First-principles data

Calculations on PtCuAl (P-3m1) with EAM (force field) yield a c11 of 168.4 GPa, a c12 of 105.0 GPa, a c13 of 79.43 GPa, a c33 of 196.3 GPa and a c44 of 6.87 GPa.
Calculations on PdCrO4 (I4_1md) with GGA-PBEsol (remark: doubtful: the cell is unstable against strain in DFT) yield a c11 of 450.4 GPa, a c12 of 53.49 GPa, a c13 of 184.1 GPa, a c33 of 459.8 GPa and a c44 of 111.6 GPa.
With MACE-MPA-0 (machine-learned potential), we obtain for MnFeAl2 (I-4m2) (remark: doubtful: the cell is unstable against strain in DFT) a c11 of 139.8 GPa, a c12 of 139.6 GPa, a c13 of 89.23 GPa, a c33 of 161.9 GPa and a c44 of 93.30 GPa.
With PET-OMAD-S+D3(BJ) (machine-learned potential), we obtain for AgAl5Se8 (P-42m) a c11 of 72.46 GPa, a c12 of 43.80 GPa, a c13 of 28.47 GPa, a c33 of 51.53 GPa, a c44 of -26.79 GPa and a highest Γ-point phonon frequency of the simulation cell of 427.1 cm⁻¹.
Calculations on TiPd4Al3 (R-3m) with EAM (force field) yield a c11 of 148.4 GPa, a c12 of 86.41 GPa, a c13 of 63.93 GPa, a c33 of 171.8 GPa and a c44 of 8.84 GPa.
Calculations on NiAg7Al8 (Pm-3m) with PET-OMat-S (machine-learned potential) (remark: doubtful: the cell is unstable against strain in DFT) yield a c11 of 86.41 GPa, a c12 of 97.32 GPa and a c44 of 27.79 GPa.
With PET-MAD-S 1.6 (machine-learned potential), we obtain for Au2In2BiSb (P-4m2) a c11 of 76.58 GPa, a c12 of 73.81 GPa, a c13 of 56.46 GPa, a c33 of 87.94 GPa and a c44 of -0.77 GPa.
With EAM (force field), we obtain for MoCoNi (P3m1) a c11 of 182.0 GPa, a c12 of 90.64 GPa, a c13 of 72.43 GPa, a c33 of 240.5 GPa and a c44 of 29.79 GPa.
Calculations on BaTl2W2O8 (R-3m) with SevenNet-0 (machine-learned potential) yield a c11 of 29.31 GPa, a c12 of 27.52 GPa, a c13 of 17.71 GPa, a c33 of 55.44 GPa, a c44 of 3.53 GPa and a highest Γ-point phonon frequency of the simulation cell of 875.8 cm⁻¹.
Calculations on Ba2AgSbO6 (I4/m) with MACE-MPA-0 (machine-learned potential) yield a c11 of 163.1 GPa, a c12 of 56.44 GPa, a c13 of 54.32 GPa, a c33 of 104.2 GPa and a c44 of -118.8 GPa.
Calculations on CaTaGe (P4/nmm) with PET-OMat-S (machine-learned potential) yield a c11 of 103.2 GPa, a c12 of 104.6 GPa, a c13 of 30.75 GPa, a c33 of 89.41 GPa and a c44 of 42.59 GPa.
With SevenNet-0 (machine-learned potential), we obtain for Pt2NiSi4 (R-3m) a c11 of 130.7 GPa, a c12 of 124.8 GPa, a c13 of 118.0 GPa, a c33 of 281.4 GPa and a c44 of 8.61 GPa.
Calculations on CoNi3 (R-3m) with r²SCAN (remark: doubtful: a label or description may not fit the structure that was computed) yield a c11 of 320.0 GPa, a c12 of 184.7 GPa, a c13 of 103.7 GPa, a c33 of 374.3 GPa and a c44 of -7.83 GPa.
Calculations on Sc8InS4 (I4/m) with PET-OMat-S (machine-learned potential) yield a c11 of 80.00 GPa, a c12 of 91.31 GPa, a c13 of 53.76 GPa, a c33 of 125.8 GPa and a c44 of 46.93 GPa.
Calculations on BaYIn2 (P4/mmm) with PET-OMat-S (machine-learned potential) yield a c11 of 35.90 GPa, a c12 of 36.96 GPa, a c13 of 25.71 GPa, a c33 of 56.69 GPa and a c44 of 27.40 GPa.
Calculations on In4Sn4Bi3Sb (P3m1) with MACE-MPA-0 (machine-learned potential) yield a c11 of 32.88 GPa, a c12 of 35.56 GPa, a c13 of 26.99 GPa, a c33 of 33.72 GPa, a c44 of -3.56 GPa and a highest Γ-point phonon frequency of the simulation cell of 107.8 cm⁻¹.